Formula & Space group & Case & Theory & Remark & Result & experimental value \\
\hline
trigonal InGaAs2 & P3m1 & - & DFT (PBEsol) & - & lowest zone-center optical phonon frequency (negative if imaginary) 30.12 cm^-1; average lattice thermal conductivity at 300 K 13.03 W m⁻¹ K⁻¹; κL perpendicular to c at 300 K 14.40 W m⁻¹ K⁻¹; direction-averaged lattice contribution to the thermal conductivity at 300 K with every element isotopically pure 13.10 W m⁻¹ K⁻¹ & In0.5Ga0.5As (alloy, F-43m): thermal conductivity 0.05 W/(cm K), or 5 W/(m K) (polycrystal, lattice part, minimum of the alloy series) \\
Mg3Ga2O6 & R3m & - & MACE-MPA-0 (machine-learned potential) & - & K0 143 GPa & - \\
CaRhNiSi2 & I-4m2 & +2.4% uniaxial strain along [110] & HSE06 hybrid DFT & - & calculated energy band gap 0.00 eV & - \\
cubic RuIr3 & Pm-3m & - & HSE06 hybrid DFT & doubtful: it includes the strain energy of another functional's geometry & enthalpy of formation -0.03 eV atom⁻¹ & - \\
tetragonal Ba2GaO4 & I4/mmm & - & r2SCAN+SOC & - & D(E) averaged from about 0.2 eV below to about 0.2 eV above EF 1.248 states/eV per atom & - \\
scheelite-type LuAsO4 & - & - & HSE12s & - & calculated direct gap Eg,dir 6.340 eV & - \\
tetragonal MgZn2Se3 & I-4m2 & ε_biax = -2% in the (001) plane & r2SCAN meta-GGA & - & out-of-plane strain normal to (001) 2.364 % & - \\
chalcopyrite CuInS2 & - & ε_biax = -1.5% in the (001) plane & HSEsol & - & calculated energy band gap 1.09 eV & unstrained CuInS2 (tetragonal, I-42d): band gap 1.5 eV (direct) \\
tetragonal Na2BaSrAs2 & P-4m2 & - & PET-OMat-S+D3(BJ) (machine-learned potential) & - & V/N 32.1 Å^3/atom & - \\
monoclinic IrSi & P21/c & - & DFT (PBEsol) & - & D(E) averaged from about 0.2 eV below to about 0.2 eV above EF 0.091 states/eV per atom & - \\
rhombohedral NaLi2MoF6 & R-3 & -3% uniaxial deformation along [0001] & LC-ωPBE & - & magnetization M 0.30 Bohr magnetons per atom & - \\
orthorhombic RhIr3 & Cmmm & - & DFT (PBEsol) & - & V/N 13.9 Å^3/atom & - \\
tetragonal Ca4Se3Te & I4/mmm & - & r2SCAN meta-GGA & - & hole eff. mass (directional harmonic avg.) 0.410 m_0 & - \\
wurtzite BP & - & - & HSEsol & - & calculated energy band gap 1.58 eV & BP (adamantine, F-43m): band gap 2.0 eV (300 K) \\
monoclinic CdZn4Se4Te & Cm & - & DFT (PBEsol) & - & lattice parameter a 13.64 Å; length of lattice vector b 4.101 Å; lattice constant c 10.07 Å; density ρ 5.545 g/cm³; average nearest-neighbor distance 2.473 Å; β angle of the conventional unit cell 119.6 deg & - \\
FeSi & Pm-3m & - & TM & - & V/N 10.2 Å^3/atom & - \\